Compound & Case & Theory & Shortest bond length from Fe to the ligand's carbonyl O [Å] & Longest bond length from Fe to the ligand's carbonyl O [Å] & Shortest Fe–O(water) distance [Å] & Largest Fe–O$_w$ bond distance [Å] \\
\hline
aqueous [Fe(C5H7O2)(H2O)4]⁺ & octahedral, quintet, ligand bound by 2 carbonyl O; ligand, in any protonation state: acetylacetonate & B3LYP-D4/C-PCM with no outer waters & 2.035 & 2.040 & 2.182 & 2.205 \\